Simulation summary

r2SCAN+rVV10 run on triclinic C27H33N3O5 (P1) finished: N 2p orbital occupancy per atom = 3.5, centre of gravity of the occupied N 2p states with respect to the top of the valence band = -6.16 eV
r²SCAN run on orthorhombic Sc2Ni4Zn5 (Fmmm) finished: Sc 3d orbital occupancy per atom = 2.0, normalized first moment of the occupied Sc 3d projected density of states about EF = -1.86 eV, Ni 3d orbital occupancy per atom = 9.0, normalized first moment of the occupied Ni 3d projected density of states about EF = -1.66 eV, Zn 3d orbital occupancy per atom = 10, normalized first moment of the occupied Zn 3d projected density of states about EF = -7.47 eV
r²SCAN run on monoclinic Nb6CS2 (P21/c) finished: Nb 4d orbital occupancy per atom = 4.3, normalized first moment of the occupied Nb 4d projected density of states about EF = -2.77 eV, C 2p orbital occupancy per atom = 3.2, normalized first moment of the occupied C 2p projected density of states about EF = -4.54 eV, S 3p orbital occupancy per atom = 4.1, normalized first moment of the occupied S 3p projected density of states about EF = -6.88 eV
r²SCAN run on Ti2Ta4Al3C3 (C2/c) finished: Ti 3d orbital occupancy per atom = 2.9, normalized first moment of the occupied Ti 3d projected density of states about EF = -2.50 eV, Ta 5d orbital occupancy per atom = 3.9, normalized first moment of the occupied Ta 5d projected density of states about EF = -3.32 eV, Al 3p orbital occupancy per atom = 2.3, normalized first moment of the occupied Al 3p projected density of states about EF = -3.13 eV
r2SCAN+rVV10 run on triclinic C18H28FeN14O2Se2 (P-1) finished: Fe 3d orbital occupancy per atom = 6.6, centre of gravity of the occupied Fe 3d states with respect to the top of the valence band = -0.97 eV, C 2p orbital occupancy per atom = 2.5, centre of gravity of the occupied C 2p states with respect to the top of the valence band = -6.43 eV, O 2p orbital occupancy per atom = 5.0, centre of gravity of the occupied O 2p states with respect to the top of the valence band = -5.11 eV
r2SCAN+rVV10 run on orthorhombic Na2Pa2Te5 (Cmce) finished: Pa 6d orbital occupancy per atom = 2.7, Pa 5f orbital occupancy per atom = 1.8, centre of gravity of the occupied Pa 5f states with respect to the top of the valence band = -1.20 eV, Te 5s orbital occupancy per atom = 1.7, centre of gravity of the occupied Te 5s states with respect to the top of the valence band = -11.17 eV, Te 5p orbital occupancy per atom = 4.4
r2SCAN+rVV10 run on SrBi2Se4 (R-3m) finished: Bi 6s orbital occupancy per atom = 2.0, centre of gravity of the occupied Bi 6s states with respect to the top of the valence band = -10.36 eV, Bi 6p orbital occupancy per atom = 2.3, Se 4p orbital occupancy per atom = 4.8, centre of gravity of the occupied Se 4p states with respect to the top of the valence band = -2.19 eV
r²SCAN run on MnFeSi (P3m1) finished: Mn 3d orbital occupancy per atom = 5.9, normalized first moment of the occupied Mn 3d projected density of states about EF = -2.56 eV, Fe 3d orbital occupancy per atom = 7.1, normalized first moment of the occupied Fe 3d projected density of states about EF = -2.01 eV, Si 3p orbital occupancy per atom = 3.0, normalized first moment of the occupied Si 3p projected density of states about EF = -4.94 eV
r2SCAN+rVV10 run on triclinic C9H10NO12Pr (P-1) finished: C 2p orbital occupancy per atom = 2.2, centre of gravity of the occupied C 2p states with respect to the top of the valence band = -5.22 eV, O 2p orbital occupancy per atom = 4.8, centre of gravity of the occupied O 2p states with respect to the top of the valence band = -3.21 eV
r²SCAN run on tetragonal La2Ni4PdGa3 (P-4m2) finished: Pd 4d orbital occupancy per atom = 9.3, normalized first moment of the occupied Pd 4d projected density of states about EF = -3.21 eV, Ga 4s orbital occupancy per atom = 1.3, normalized first moment of the occupied Ga 4s projected density of states about EF = -6.74 eV, Ga 4p orbital occupancy per atom = 2.3, normalized first moment of the occupied Ga 4p projected density of states about EF = -2.75 eV
r2SCAN+rVV10 run on tetragonal LaYSb (P4/nmm) finished: Sb 5s orbital occupancy per atom = 1.5, normalized first moment of the occupied Sb 5s projected density of states about EF = -9.51 eV, Sb 5p orbital occupancy per atom = 3.7, normalized first moment of the occupied Sb 5p projected density of states about EF = -2.82 eV
r²SCAN run on trigonal HfPd3Ga2 (P-3m1) finished: Hf 5d orbital occupancy per atom = 2.8, normalized first moment of the occupied Hf 5d projected density of states about EF = -3.23 eV, Pd 4d orbital occupancy per atom = 9.2, normalized first moment of the occupied Pd 4d projected density of states about EF = -3.89 eV, Ga 4s orbital occupancy per atom = 1.1, normalized first moment of the occupied Ga 4s projected density of states about EF = -7.43 eV
r²SCAN run on trigonal Ti3TaGe2C2 (P3m1) finished: Ti 3d orbital occupancy per atom = 2.9, normalized first moment of the occupied Ti 3d projected density of states about EF = -2.78 eV, Ta 5d orbital occupancy per atom = 4.0, Ge 4s orbital occupancy per atom = 1.5, normalized first moment of the occupied Ge 4s projected density of states about EF = -8.98 eV, Ge 4p orbital occupancy per atom = 2.9
r²SCAN run on LuAg2 (I4/mmm) finished: Lu 5d orbital occupancy per atom = 2.3, normalized first moment of the occupied Lu 5d projected density of states about EF = -2.43 eV, Lu 4f orbital occupancy per atom = 14, normalized first moment of the occupied Lu 4f projected density of states about EF = -5.30 eV, Ag 4d orbital occupancy per atom = 9.7, normalized first moment of the occupied Ag 4d projected density of states about EF = -5.27 eV
r²SCAN run on orthorhombic Sr2Au3Zn2 (Cmcm) finished: Au 5d orbital occupancy per atom = 9.8, normalized first moment of the occupied Au 5d projected density of states about EF = -4.78 eV, Zn 3d orbital occupancy per atom = 10, normalized first moment of the occupied Zn 3d projected density of states about EF = -7.44 eV
r²SCAN run on rhombohedral La2ScNi9 (R-3m) finished: Ni 3d orbital occupancy per atom = 8.8, normalized first moment of the occupied Ni 3d projected density of states about EF = -2.03 eV
r²SCAN run on orthorhombic Pd8Cu2S (Immm) finished: Pd 4d orbital occupancy per atom = 9.3, normalized first moment of the occupied Pd 4d projected density of states about EF = -2.59 eV, Cu 3d orbital occupancy per atom = 9.8, normalized first moment of the occupied Cu 3d projected density of states about EF = -1.86 eV, S 3p orbital occupancy per atom = 4.1, normalized first moment of the occupied S 3p projected density of states about EF = -6.40 eV
r²SCAN run on Ti3Fe8Sn (R3m) finished: Ti 3d orbital occupancy per atom = 2.9, normalized first moment of the occupied Ti 3d projected density of states about EF = -1.95 eV, Fe 3d orbital occupancy per atom = 6.8, normalized first moment of the occupied Fe 3d projected density of states about EF = -2.59 eV, Sn 5s orbital occupancy per atom = 1.4, normalized first moment of the occupied Sn 5s projected density of states about EF = -8.55 eV
r²SCAN run on rhombohedral LaYAl6 (R3m) finished: Al 3p orbital occupancy per atom = 2.1, normalized first moment of the occupied Al 3p projected density of states about EF = -2.99 eV
r²SCAN run on orthorhombic Mg2PtNpO8 (Cmmm) finished: Pt 5d orbital occupancy per atom = 7.1, normalized first moment of the occupied Pt 5d projected density of states about EF = -5.25 eV, Np 6d orbital occupancy per atom = 1.6, normalized first moment of the occupied Np 6d projected density of states about EF = -4.17 eV, Np 5f orbital occupancy per atom = 3.6, normalized first moment of the occupied Np 5f projected density of states about EF = -1.79 eV
r²SCAN run on rhombohedral La2YPt9 (R-3m) finished: Pt 5d orbital occupancy per atom = 8.9, normalized first moment of the occupied Pt 5d projected density of states about EF = -3.43 eV
r²SCAN run on tetragonal MnCoSb (P4/nmm) finished: Mn 3d orbital occupancy per atom = 5.6, normalized first moment of the occupied Mn 3d projected density of states about EF = -2.94 eV, Co 3d orbital occupancy per atom = 8.0, normalized first moment of the occupied Co 3d projected density of states about EF = -2.02 eV, Sb 5s orbital occupancy per atom = 1.7, normalized first moment of the occupied Sb 5s projected density of states about EF = -10.13 eV
r2SCAN+rVV10 run on triclinic C13H14N2O3S (P-1) finished: N 2p orbital occupancy per atom = 3.6, centre of gravity of the occupied N 2p states with respect to the top of the valence band = -5.89 eV, S 3p orbital occupancy per atom = 4.4, centre of gravity of the occupied S 3p states with respect to the top of the valence band = -1.18 eV
r2SCAN+rVV10 run on orthorhombic Sr3TaAs3O (Pnma) finished: Ta 5d orbital occupancy per atom = 3.5, centre of gravity of the occupied Ta 5d states with respect to the top of the valence band = -2.72 eV, As 4s orbital occupancy per atom = 1.7, centre of gravity of the occupied As 4s states with respect to the top of the valence band = -9.56 eV, As 4p orbital occupancy per atom = 4.5, centre of gravity of the occupied As 4p states with respect to the top of the valence band = -1.39 eV